First-principles data

monoclinic HfO2 in P21/c, S on O's site next to Sr on Hf's site by r²SCAN (remark: S_O–Sr_Hf(+4) may not be converged) => metastable (4+/3+) CTL above the VBM 1.24 eV
hexagonal La2O3 in P-3m1, Ge on La's site next to Zr on La's site by r²SCAN => metastable (2+/+) CTL above the VBM 3.10 eV, metastable (-/2-) CTL above the VBM 3.47 eV